## Sb6S4Se2Te3, freestanding sheet
HISS results
remark: doubtful
ionization energy: 5.42 eV

## YSc4N5(100) surface (space group C2/m, No. 12), film thickness 9.3 Å
r2SCAN meta-GGA results
ionization energy: 3.85 eV

## InGa3P2As2(010) surface (space group Cm, No. 8), film thickness 6.0 Å
GGA-PBEsol results
ionization energy: 5.15 eV

## Bi2O2BrI (space group P4mm, No. 99), freestanding sheet, layer count 2
PBEsol+D3(BJ) results
remark: doubtful
ionization energy: 6.52 eV

## Al3B2As5(100) surface (space group Imm2, No. 44), film thickness 3.7 Å
GGA-PBEsol results
ionization energy: 5.45 eV

## Al4P2AsSb(11-20) surface (space group P3m1, No. 156), film thickness 10.0 Å
BEEF-vdW results
ionization energy: 5.22 eV

## Be3ZnO4(100) surface (space group I-42m, No. 121), film thickness 10.0 Å
r2SCAN+D3(BJ)-ATM results
ionization energy: 7.01 eV

## Rb2KRhCl6(11-20) surface (space group P-3m1, No. 164), film thickness 10.5 Å
HSE06 hybrid DFT results
ionization energy: 6.81 eV